Simulation summary

With WC, we obtain for a Ge atom occupying a P lattice site (Ge_P) in orthorhombic HfPN3 (Amm2) (1 in every 6 substituted) (remark: doubtful) a net magnetic moment of the simulation cell (spin only) of 0.331 μB and a largest atomic spin magnetic moment of 0.030 μB.
Calculations on Ge substituting for Ga in GaAl3O6 (R3) (1 in 4) with LDA yield a net magnetic moment of the simulation cell (spin only) of 0.966 μB and a largest atomic spin magnetic moment of 0.197 μB.
With PBEsol, we obtain for a B atom occupying a Be lattice site (B_Be) in hexagonal BeNaAs (P6_3/mmc) (1 in every 8 substituted) (remark: doubtful: the moment doesn't fit the electron count, so bands are partly filled on this k-mesh) a net magnetic moment of the simulation cell (spin only) of 0.556 μB and a largest atomic spin magnetic moment of 0.114 μB.
Calculations on a neutral N monovacancy (V_N) (next to 2 Ga, 1 Sc and 1 Y) in monoclinic AlYGaScN4 (Pm) (calculated in a cell of 32 atoms) with PBEsol (remark: doubtful: the moment doesn't fit the electron count, so bands are partly filled on this k-mesh) yield a net magnetic moment of the simulation cell (spin only) of 0.638 μB and a largest atomic spin magnetic moment of 0.034 μB.
Calculations on Ge substituting for As in KAs4O6Cl (P6/mmm) (1 in 12) with RPBE yield a net magnetic moment of the simulation cell (spin only) of 1 μB and a largest atomic spin magnetic moment of 0.435 μB.
Calculations on Cd substituting for In (site 1 of 3) in In3AlO6 (R3) (1 in 12) with LDA yield a net magnetic moment of the simulation cell (spin only) of 1 μB and a largest atomic spin magnetic moment of 0.094 μB.
Calculations on a neutral Na vacancy in Na2Cu2TeO6 (C2/m) (33-atom cell) with r²SCAN yield a net magnetic moment of the simulation cell (spin only) of 1 μB and a largest atomic spin magnetic moment of 0.676 μB.
With r²SCAN, we obtain for Ga substituting for Si in α-cristobalite SiO2 (P41212) (1 in 8) a net magnetic moment of the simulation cell (spin only) of 1 μB and a largest atomic spin magnetic moment of 0.135 μB.